compound	symmetry	system	functional	remark	result
AlCd8	I4/mmm, #139	-	HSE	-	computed VBM–CBM gap 0.00 eV
AsCaCs	P4/nmm, #129	-	SevenNet-l3i5 (machine-learned potential)	-	lowest optical phonon frequency at Γ (imaginary shown as negative) 41.30 cm-1
S4SeZn5	Imm2, #44	-	r²SCAN	-	mean atomic volume 20.2 Å3/atom
Mn2Sn	P4/nmm, #129	-	r²SCAN	doubtful; without LO-TO splitting	highest-frequency Γ mode without LO–TO splitting 219 cm-1
Co2Ge2Y	Fmmm, #69	-	GGA-PBEsol	-	mean density of states in a window of roughly ±0.4 eV centred on EF 0.705 states/eV per atom
AuCu2Hf3	P4/mmm, #123	-	r2SCAN+SOC	-	mean atomic volume 17.5 Å3/atom
In6PSb5	C222, #21	+4.5% shear, axes [100] and [010]	PET-MAD-S 1.6+D3(BJ) (machine-learned potential)	-	lowest optical phonon frequency at Γ (imaginary shown as negative) 40.56 cm-1
CuFr5O2Te	P4/mmm, #123	-3% equibiaxial strain in (110)	GGA-PBEsol	-	mean atomic volume 37.2 Å3/atom
MgMoO4	I4_1/a, #88	-	GGA-PBEsol	-	electron effective mass m* 1.46 m_0
Ca4Po3Te	Pm-3m, #221	+1.2% equibiaxial strain in (001)	HSE	-	computed lowest direct band-gap energy E_dir 2.216 eV
Ru3V2Zn	P4/mmm, #123	under uniaxial strain of -2.4% in the [001] direction	HSE12	-	computed VBM–CBM gap 0.00 eV
AgCoIrNi	Pmm2, #25	under uniaxial strain of +1% in the [010] direction	GGA-PBEsol	without LO-TO splitting	highest-frequency Γ mode without LO–TO splitting 251 cm-1